Simulation summary

* MnB4 (Pnnm), -1.5% uniaxial strain along [001]: v2-sregTM density of states within about 0.2 eV of the Fermi energy 0.148 states/eV per atom, spin polarization P close to the Fermi level -21.48 %, maximum site-projected spin moment 0.610 μ_B
* Cd3Ag2Y2 (C2/m): LDA density of states within about 0.2 eV of the Fermi energy 0.662 states/eV per atom
* Zn3Ni2W (P4/mmm): GGA-PBEsol density of states within about 0.2 eV of the Fermi energy 0.434 states/eV per atom, arithmetic mean of the Voigt and Reuss shear moduli 73.32 GPa, E_Hill 194.4 GPa, stiffness matrix element C11 326.3 GPa, stiffness matrix element C12 96.69 GPa, stiffness matrix element C13 156.2 GPa
* W2MoRh (R-3m), on the lattice of W2MoCo: r²SCAN density of states within about 0.2 eV of the Fermi energy 1.028 states/eV per atom, average Fermi velocity 4.192 10⁵ m/s
* PdPt6Fe (Pmm2), fixed FeCo6Pd cell: r²SCAN density of states within about 0.2 eV of the Fermi energy 0.883 states/eV per atom, spin polarization P close to the Fermi level -11.79 %, maximum site-projected spin moment 2.981 μ_B
* AuIr2Zr (P4/mmm): v2-sregTM density of states within about 0.2 eV of the Fermi energy 0.757 states/eV per atom, average Fermi velocity 3.346 10⁵ m/s
* Ir7RhNi2 (P3m1): PBEsol+SOC density of states within about 0.2 eV of the Fermi energy 1.343 states/eV per atom
* Ga2PtSrSi (I4mm), 2.5 GPa: r²SCAN density of states within about 0.2 eV of the Fermi energy 0.366 states/eV per atom
* Zr6ZnBi2 (P-62m): r²SCAN density of states within about 0.2 eV of the Fermi energy 0.506 states/eV per atom
* W2GeSn3 (Cm), sheared by +2.25% between the [010] and [001] axes: revTPSS density of states within about 0.2 eV of the Fermi energy 0.276 states/eV per atom
* TiWSr2O6 (C2/m), -0.8% uniaxial strain parallel to [100]: HISS density of states within about 0.2 eV of the Fermi energy 0.239 states/eV per atom, ΔE vs. the undeformed cell 0.507 meV atom⁻¹, uniaxial stress (tension positive) -1.839 GPa
* SnTi2 (P6_3/mmc): AM05 density of states within about 0.2 eV of the Fermi energy 0.609 states/eV per atom